DFT results

Calculations on C on O's site in B-Nb2O5 in C2/c (on the 8f site with 2 Nb neighbours at a mean 1.94 Å) with HSE06 (remark: a charge may not be stable; the host's gap is unsure) yield a transition level (4+/1+) above E$_{v}$ of 3.31 eV and a transition level (4+/1+) below E$_{c}$ of 0.87 eV.
Calculations on scission of surface-bound CCCC into surface-bound CCC and a carbon adatom on Ru(10$\bar{1}$5) with rev-vdW-DF2 yield a C–C distance at the transition state (breaking bond) of 2.08 Å, a magnitude of the TS imaginary frequency with the slab atoms held fixed of 499 cm-1, a q$_{ads}$(TS), net Bader charge of -1.66 e and a change in forward activation energy on including zero-point energy of -0.06 eV.
Calculations on an In atom (bonded to 6 O; 3.96 Å from the defect) at an O vacancy (charge +2; the missing O was bonded to 2 In and 2 Ga; nearest metals Ga at 2.0 Å, In at 2.4 Å, In at 3.0 Å, Ga at 3.1 Å and In at 3.3 Å) in non-crystalline In-Ga oxide of metal composition In:Ga = 1:5 with r2SCAN (remark: such values missed their lab check, which had only other elements; a learned potential made the glass; includes a lasting rearrangement of the glass) yield a ¹¹⁵In nuclear quadrupole coupling constant (C_Q) of 169 MHz and an electric field gradient asymmetry parameter of 0.51.
Calculations on CO adsorbed on Sc/Si-terminated ScSi(010) (axes c < a < b) with detailed balance with unit sticking on r2SCAN+rVV10//rev-vdW-DF2 (remark: the same calculation in rev-vdW-DF2 missed its lab check on binding energies; the program warned about an electronic state) yield a log10 k$_{des}$(200 °C) in s⁻¹ of -1.8, a log10 k$_{des}$(300 °C) in s⁻¹ of 1.3 and a log10 k$_{des}$(400 °C) in s⁻¹ of 3.5.
Calculations on the 12 O atoms (those within 4 Å of the defect) at an O vacancy holding one H (charge +1; as H on metal; the missing O was bonded to 3 In; nearest metals In at 2.1 Å, In at 2.2 Å, In at 2.3 Å, In at 3.5 Å and In at 3.8 Å) in amorphous multicomponent oxide with In, Ga and Zn cations in a mole ratio of 10:1:1 with r2SCAN (remark: not checked against measurements; a learned potential made the glass; without the cell's charged background, about 0.2 eV higher per unit of positive charge) yield an average defect-induced change in the initial-state O 1s binding energy of the same atoms of 0.18 eV.
Calculations on Co$_{3}$ZrB$_{2}$ in P6/mmm, hexagonal (r2SCAN lattice parameters and atomic positions) with r2SCAN + spin-orbit coupling (remark: the lattice has imaginary phonons at 295 K in one or more functionals) yield a ballistic conductance per unit area across the (0001) plane of 1.12 ×10¹⁵ S/m², a ballistic conductance per unit area across the (10$\bar{1}$0) plane of 0.411 ×10¹⁵ S/m², a ballistic conductance per unit area across the (11$\bar{2}$0) plane of 0.405 ×10¹⁵ S/m² and a ballistic conductance per unit area across the (10$\bar{1}$1) plane of 0.959 ×10¹⁵ S/m².
Calculations on HfCl4 adsorbed on a full inhibitor layer of hexafluoroacetylacetone (enol) (bound by Hhfac + NH2* → C5HO2F6* + NH3; 1.7 per nm²) on amorphous Si3N4 with 4.3 NH2 and 4.3 NH per nm² (1.16 nm² cell) with transition-state theory on optB88-vdW//r2SCAN+rVV10 (remark: not checked against measurements; one patch of a glass that a learned potential made; the slab has a lower form; with estimated vibrations) yield an Arrhenius E$_{a}$ for molecular desorption at 250 °C of 0.84 eV, a log10 of the rate constant for non-dissociative desorption in s⁻¹ at 150 °C of 8.8, a log10 of the rate constant for non-dissociative desorption in s⁻¹ at 250 °C of 10.7 and a log10 of the rate constant for non-dissociative desorption in s⁻¹ at 350 °C of 12.0.
Calculations on dicarbonyl(cyclopentadienyl)(ethyl)ruthenium adsorbed on 2×1-reconstructed Si(100) with both atoms of each dimer terminated by one H apiece (cell footprint 1.18 nm²) with rev-vdW-DF2//r2SCAN+rVV10 (remark: not checked against measurements) yield an E$_{ads}$ of the molecule (negative = bound) of -0.48 eV.
With r2SCAN + T-matrix and Boltzmann transport, we obtain for zirconium on the boron site in boron nitride in F$\bar{4}$3m, cubic (defect charge +1, conc. 1E20 cm-3, temp. 300 K, relaxation-time approx., w/o free-carrier scattering) (remark: this method missed its lab check on dopants that give free carriers; the defect's scattering is probably a little low) a frequency below which phonons carry 50% of the heat of 12 THz and a cutoff phonon mean free path for 50% accumulation of κ$_{lat}$ of 74 nm.
With one-shot HSE06 on r2SCAN+rVV10 orbitals and geometries, we obtain for a free-standing (001) film of 6 cation layers cut from polar orthorhombic (Pca21) HfO2 (polar axis c, with 3 H2O taken up on each face and 1 × (H⁺ taken off on the positive face and H⁺ added on the negative face) per 26 Å² cell) (remark: not checked against measurements; the lowest empty level may be a vacuum state; some molecules are loosely bound and turn easily; sensitive to the arrangement of H; the k-mesh can miss a band edge) an electron affinity of the positive polar surface of 1.71 eV, a P− surface electron affinity of 0.59 eV and a calculated band gap (counting any surface states) of 5.43 eV.
Calculations on SiH$_{4}$ on the (101) face of low-cristobalite SiO$_{2}$ bearing 4.9 single silanol groups per nm² (molecular adsorption, coverage 0.61 nm⁻²) with r2SCAN+rVV10 yield a surface deformation energy of 0.00 eV, a deformation energy of the adsorbate of 0.00 eV, an interaction energy of the strained adsorbate and surface in the distortion/interaction analysis of -0.22 eV, a nonlocal vdW term of the adsorption energy of -0.13 eV, a ZPE change on adsorption of 0.04 eV and a highest-frequency harmonic mode of the adsorbate of 2239 cm-1.
Calculations on interstitial F in amorphous InGaZnO4 (cooled at 270 K/ps) (Fermi level at the conduction band minimum, against ½F2) with HSE06 (remark: a learned potential made the glass; not checked against measurements) yield a standard deviation of the formation energy over sites, charge state -1 of 0.26 eV.